Calculated properties

Crystal & System & Functional & Remark & Nuclear quadrupole coupling constant C_Q of ¹⁷O [MHz] & Electric-field-gradient (EFG) asymmetry η \\
\hline
amorphous GaZnO_x (Ga/Zn = 5/1) & O atom (of a hydroxyl; neighbours Ga at 1.92 Å (which has 5 O), Zn at 2.04 Å (5 O); H at 0.963 Å; 0.96 Å from the defect) at interstitial H (charge -1; as a hydroxyl; nearest metals Zn at 2.5 Å, Ga at 2.5 Å, Ga at 2.5 Å, Ga at 2.6 Å and Ga at 2.8 Å) & LAK on r2SCAN geometries & such values missed their lab check; a learned potential made the glass; metals trap two of the electrons; includes a lasting rearrangement of the glass & -7.59 & 0.76 \\
amorphous GaZnO_x (Ga/Zn = 1/1) & O atom (bonded to 1 Ga and 3 Zn; 2.42 Å from the defect) at interstitial H (charge -1; as H on metal; nearest metals Zn at 1.7 Å, Ga at 1.8 Å, Zn at 2.6 Å, Ga at 2.7 Å and Zn at 2.7 Å) & r²SCAN & such values missed their lab check; a learned potential made the glass; usually not the lowest form at this charge & -3.60 & 0.75 \\